Formula & Symmetry & Case & Functional & Calculated band-gap energy [eV] \\
\hline
Sr$_3$SSe$_2$ & P$\bar{3}$m1 & at 0.5 GPa & BEEF-vdW & 2.4 \\
MoSn$_3$S$_6$Se$_2$ & P3m1 & - & HSE06 hybrid DFT & 0.0 \\
AlSe & R3m & - & DFT-LDA & 1.1 \\
CdInMn & Pmmm & - & HSE06 hybrid DFT & 0.0 \\
W$_2$SnSe$_6$ & C2/m & - & HSE06 hybrid DFT & 0.0 \\
ordered RbIBr$_{0.5}$Cl$_{1.5}$ & R3m & - & r2SCAN meta-GGA & 2.2 \\
NiGe & P2$_1$3 & - & HSE12s & 0.0 \\
Al$_3$Ir$_3$Zr$_2$HfMg$_3$ & Imm2 & - & PBE0 & 2.1 \\